Task: estimate the RPA@r2SCAN result for B2AsN (P-4m2).
Answer: enthalpy of mixing ΔH_mix from the F-43m end members BN and BAs 766.6 meV per atom